Simulation summary

crystal  space group  case  theory  remark  ordinary R_H (B ∥ a, B → 0, 295 K) [×10⁻¹⁰ m³/C]  ordinary Hall effect (OHE) coefficient in a weak b-axis magnetic field at 295 K (negative for electrons) [×10⁻¹⁰ m³/C]  weak-field ordinary Hall constant at 295 K for a c-axis field (positive if hole-like) [×10⁻¹⁰ m³/C]  low-field ordinary Hall constant at 295 K, averaged over field directions (positive if hole-like) [×10⁻¹⁰ m³/C]
La5Ni6In11  Cmmm  r2SCAN structure, axes c < a < b  LAK + Boltzmann transport with a constant mean free path  the same calculation in r2SCAN missed its lab check; so anisotropic that a polycrystal's value can lie far from the mean  -3.98  15.9  -16.5  -1.53
In4 Pb1 Sr3  Cmcm, No. 63  r2SCAN structure, axes a < b < c  LAK + Boltzmann transport with a constant mean free path  the same calculation in r2SCAN missed its lab check; the mean Hall coefficient's sign depends on the scattering that is assumed; so anisotropic that a polycrystal's value can lie far from the mean  -42.8  -15.4  33.0  -8.40